We ran DFT (LDA) on RuNi3Cu4 [P-4m2] (remark: doubtful) and found that its lowest optical phonon at the zone centre (negative if imaginary) is 135.6 cm⁻¹.
We ran DFT-HSE06 on InCr2VB4 [No. 47] and found that its lowest optical phonon at the zone centre (negative if imaginary) is 94.14 cm⁻¹.